formula	space group	system	theory	remark	result	experimental value
Mo2TaTi	P4/mmm, no. 123	neutral antisite molybdenum on the tantalum sublattice, 32-atom supercell, referenced to the pure elements	BEEF-vdW	doubtful: it includes the strain energy of another functional's geometry	defect formation enthalpy ΔHf -0.10 eV	-
Fe7Ir	I4/mmm	neutral Ir vacancy, 32-atom cell, Ir-rich	DFT-PBEsol	-	defect formation enthalpy ΔHf 2.38 eV	-
In8Se7S	P3m1, no. 156	neutral antisite sulfur on the selenium sublattice (site 5 of 7), 48-atom supercell, referenced to the pure elements	HSE06+D3(BJ)	doubtful: it includes the strain energy of another functional's geometry	defect formation enthalpy ΔHf -0.17 eV	-
CuCs2Fr2Br3	Cmmm, no. 65	-	DFT-PBEsol	-	calculated E_gap 2.15 eV	-
Ti5Ge	Cmmm, no. 65	(010)-oriented surface, 19.1 Å thin film	LDA+SOC	-	γ_surf 2.20 J/m2	-
Ni8P	I4/mmm, no. 139	(101)-oriented surface, 9.4 Å thin film	DFT-HSE06	-	calculated E_gap 0.00 eV	-
RuNi5	Pmmn	-	DFT-PBEsol	-	incompressibility 235 GPa	-
WSnS4	Pmmn	sheet, 2 layers	r²SCAN+rVV10	-	average distance from each atom to its closest neighbor 2.444 Å; thickness between the outermost atoms 9.093 Å; average interlayer spacing 5.994 Å	-
Pt4ThLaSi4	Cmmm, no. 65	-	r²SCAN+SOC	-	N(E) within ~0.4 eV of EF 0.521 states/eV per atom	-
Al2Au3	R-3m, no. 166	(10-11)-oriented surface, 10.5 Å thin film	DFT-PBEsol	-	vacuum work function 4.64 eV	-
Zr4RuN2	Cmcm	Sc substituting for Zr (next to 2 N and 2 Ru), 1 in 16	DFT-r2SCAN	-	substitution energy E_sub 0.21 eV	-
rhombohedral CrLaO3	-	-	DFT-r2SCAN	not the ground state	max. atomic spin moment ms 2.786 μ_B	CrLaO3 (Pnma): ordered moment 2.45 μB (for Cr, 4.2 K)